DD-r2SCAN gives P replacing O in monoclinic HfO$_2$ [P2$_1$/c, No. 14] (at the O site with 3 Hf neighbors (average distance 2.08 Å), spin moment 1 μB in the 0 charge state and 0 μB in the -1 charge state) (remark: one charge is never the lowest (negative U); such barriers missed their lab check, and real ones can be far lower) a classical activation energy for electron capture at charge 0, from the CC diagram of 0.86 eV and a ΔE$_b$ for e⁻ capture (Marcus), initial charge state 0 of 0.88 eV.